Computed values

* Cd6 S1 Se7 Zn2 [P3m1, #156], neutral vacancy on the Se sublattice (site 4 of 7), 48-atom cell, from the pure elements: HSE06 (remark: doubtful: it includes the strain energy of another functional's geometry) formation energy E_f 2.89 eV
* Cd7 S6 Se1 [R3m, #160], neutral vacancy on the S sublattice (site 4 of 6), 42-atom cell, from the pure elements: r2SCAN formation energy E_f 3.10 eV
* Ba3 Ca1 O9 Ru2 [P6_3/mmc, #194], neutral Ca on the Ba site (site 1 of 2), 30-atom cell, from the pure elements: r2SCAN+D3(BJ)-ATM (remark: not the ground state) formation energy E_f 0.85 eV
* TiMnRuSi [F-43m], neutral Ru-on-Ti antisite, 32-atom cell, from the pure elements: MACE-MPA-0 (machine-learned potential) formation energy E_f 2.63 eV
* Al1 In1 Mg1 O4 [Cm, #8], neutral native O interstitial, 28-atom cell, from the pure elements: HSE06 (remark: doubtful: it includes the strain energy of another functional's geometry) formation energy E_f 1.69 eV
* Ge4 In1 La2 Pt3 [P-4m2, #115], neutral La on the Pt site (4-fold site), 30-atom cell, from the pure elements: r2SCAN (remark: doubtful: the cell, or its vacuum, may be too small for this result) formation energy E_f 2.25 eV
* Ba2 Cu1 Ga3 Ge4 [P-4m2, #115], neutral H interstitial defect, 30-atom cell, from the pure elements: PBEsol formation energy E_f 0.15 eV
* S3 Sn1 Te1 V1 [P3m1, #156], neutral vacancy on the S sublattice (site 1 of 3), 24-atom cell, from the pure elements: MACE-MPA-0 (machine-learned potential) (remark: doubtful: it includes the strain energy of another functional's geometry) formation energy E_f 1.88 eV
* Al1 Co1 Ga4 [I4/mcm, #140], neutral Al on the Ga site, 24-atom cell, from the pure elements: PBEsol formation energy E_f -0.10 eV
* CaPtPb2O6 [Cmmm], neutral Pb vacancy, 30-atom cell, from the pure elements: r2SCAN formation energy E_f 5.75 eV
* Cu6 O8 Y1 [Fm-3m, #225], neutral vacancy on the O sublattice, 60-atom cell, from the pure elements: r2SCAN formation energy E_f 2.35 eV
* Ag1 O3 Ru1 [Pmmm, #47], neutral vacancy on the O sublattice (4-fold site), 30-atom cell, from the pure elements: r2SCAN formation energy E_f 2.51 eV
* Ge2 Si3 [Imma, #74], neutral vacancy on the Ge sublattice (next to 2 Ge and 2 Si), 50-atom cell, Ge-rich: LDA (remark: doubtful: it includes the strain energy of another functional's geometry) formation energy E_f 3.23 eV
* ZrTi4N2 [R-3m], neutral Ti vacancy (site 1 of 2), 28-atom cell, from the pure elements: MS-B86bl (remark: doubtful: it includes the strain energy of another functional's geometry) formation energy E_f 3.00 eV
* Co1 O2 Rb5 Te1 [P4/mmm, #123], neutral vacancy on the Rb sublattice (13-fold site), 36-atom cell, from the pure elements: LDA (remark: doubtful: it includes the strain energy of another functional's geometry) formation energy E_f 1.37 eV
* SrInBi2 [P4/mmm], neutral In interstitial, 32-atom cell, from the pure elements: HSE06 (remark: doubtful: it includes the strain energy of another functional's geometry) formation energy E_f 0.41 eV
* Cu4 Zn1 Zr1 [F-43m, #216], neutral vacancy on the Cu sublattice, 24-atom cell, from the pure elements: PBEsol formation energy E_f 1.30 eV
* tetragonal platinous sulfide, neutral native Pt interstitial, under +1.5% of biaxial strain in the (001) plane, 32-atom cell, Pt-rich: WC (remark: doubtful: it includes the strain energy of another functional's geometry) formation energy E_f 3.24 eV
* Hf4Ti2CN5 [P1], neutral C-on-N antisite (site 3 of 5), 24-atom cell, from the pure elements: r2SCAN+SOC (remark: doubtful: it includes the strain energy of another functional's geometry) formation energy E_f 1.26 eV
* Nb1 Ru3 Si2 [P4/mmm, #123], neutral Ru on the Si site, 24-atom cell, from the pure elements: LDA (remark: doubtful: it includes the strain energy of another functional's geometry) formation energy E_f 2.62 eV
* S1 Sb6 Se3 Te5 [P1, #1], neutral vacancy on the Se sublattice (site 2 of 3), 30-atom cell, from the pure elements: r2SCAN+rVV10 (remark: doubtful: it includes the strain energy of another functional's geometry) formation energy E_f 1.40 eV
* V13Cr3 [Amm2], neutral H interstitial, 32-atom cell, Cr-rich: HSE06 (remark: doubtful: it includes the strain energy of another functional's geometry) formation energy E_f -0.72 eV
* Pd3Au12In [P4/mmm], neutral Pd vacancy (site 2 of 2), 32-atom cell, from the pure elements: r2SCAN+SOC (remark: doubtful: it includes the strain energy of another functional's geometry) formation energy E_f 0.80 eV
* MnFe2CoNi8 [P4/mmm], neutral Fe vacancy, 48-atom cell, from the pure elements: SevenNet-l3i5 (machine-learned potential) formation energy E_f 1.20 eV